DFT results

We ran r²SCAN on Ba4GdCu3O9 (space group Pm-3n) (remark: the magnetic order is undecided) and found that its maximum local magnetic moment is 6.80 μB, its Js is 0.31 T, its magnitude of the spin polarisation P at the Fermi energy is 1 % and its lowest energy among non-FM spin configurations, referenced to FM is 0.0 meV per magnetic atom.
When the (10-11) face of Mn3Pd5Sn2 (space group R-3m) is calculated with r²SCAN, the surface energy is 1.37 J/m^2.
We ran AFQMC on cohesion (against r2SCAN+rVV10) on Li2CaI4 (space group Cmmm) and found that its AFQMC correction to the cohesive energy is 0.00 eV/atom.
When Ga4Ge3O12 (space group P-1) is calculated with r2SCAN+rVV10, the formation energy is -1.91 eV/atom.
When Ti2GeN (space group P63/mmc) is calculated with r²SCAN, the rigidity modulus is 93 GPa and the elastic modulus is 239 GPa.
We ran r2SCAN+U on the (001) face of MgSiO3 perovskite and found that its surface energy is 1.09 J/m^2.
We ran r²SCAN on the (0001) face of Hf6Zn7 (space group R-3m) and found that its surface energy is 1.82 J/m^2.
We ran GGA-PBEsol on MnCoAl5 (space group Cmcm) and found that its maximum local magnetic moment is 1.07 μB, its Js is 0.00 T, its magnitude of the spin polarisation P at the Fermi energy is 0.00 % and its lowest energy among non-FM spin configurations, referenced to FM is -21 meV per magnetic atom.
When Ti4Ni2C (space group Fd-3m) is calculated with r²SCAN, the rigidity modulus is 90 GPa and the elastic modulus is 233 GPa.
We ran r²SCAN on K3Ga2As2 (space group Immm) and found that its mass per unit volume is 3.26 g cm⁻³, its E_hull (compound itself excluded from the hull) is -12 meV atom⁻¹, its cohesive energy is 2.55 eV/atom and its density of states at the Fermi energy is 0.27 per eV per atom.
When orthorhombic SiS2 (space group Ibam) is calculated with diffusion Monte Carlo on cohesion (with LDA's fixed nodes, against r2SCAN+rVV10), the DMC correction to the cohesive energy is -0.08 eV/atom.
When In4SnO7 (space group Pmn21) is calculated with G₀W₀@HSE06, the minimum direct energy gap Eg from HSE06-based G₀W₀ is 3.77 eV and the excess of the smallest direct quasiparticle bandgap over the fundamental one in one-shot GW from HSE06 is 0.80 eV.
When Cr2SiO4 (space group Fddd) (transition: Néel) is calculated with r2SCAN fit to orders, Monte Carlo (remark: from a doubtful fit), the Néel temperature from energy mapping is 175 K.
When Li2ZrS3 (space group C2/m) is calculated with r²SCAN, the calculated band gap is 1.80 eV.
We ran r2SCAN+rVV10 on Zn2SnSiAs4 (space group I-4) and found that its magnetic moment is 0.00 μB per atom.
When Y4FeGe8 (space group Pmm2) is calculated with PBEsol+DMFT at 600 K with a fixed double counting, the magnetic-ion PDOS normalized to the total DOS at the poorer DMFT gap edge (0 when the gap is absent or determined by a wide band) is 0.00 %.
When RaMg2Sb2 (space group P-3m1) is calculated with HSE, the calculated smallest direct band-gap energy Eg,dir is 1.92 eV and the calculated Eg^SOC is 1.19 eV.
We ran r²SCAN on TbFeAl4 (space group Pmma) (remark: 4f levels left out) and found that its calculated band gap is 0.00 eV.
We ran r²SCAN on ZnInAlO4 (space group Cmcm) and found that its bulk modulus is 176 GPa.
We ran r²SCAN on Ti4AlN2 (space group Cmcm) and found that its cell volume per atom is 12.5 Å³/atom.
We ran r²SCAN on GaF3 (space group R-3c) and found that its mass per unit volume is 4.57 g cm⁻³, its E_hull (compound itself excluded from the hull) is -1028 meV atom⁻¹ and its cohesive energy is 4.27 eV/atom. Experiment gives it a density of 4.47 g/cm³ (rhombohedral) and a cohesive energy of 4.35 eV per atom (heats of formation).
We ran r2SCAN+rVV10 on Li2TeS3 (space group P21/c) and found that its mass per unit volume is 3.28 g cm⁻³, its E_hull (compound itself excluded from the hull) is -53 meV atom⁻¹ and its cohesive energy is 3.30 eV/atom.
When Sr2NiRh2 (space group Cmce) is calculated with r²SCAN, the bulk modulus is 69 GPa.
When FeIn(BO3)2 (space group R-3) is calculated with r2SCAN+U, the maximum local magnetic moment is 4.08 μB, the Js is 0.00 T and the lowest energy among non-FM spin configurations, referenced to FM is -7 meV per magnetic atom.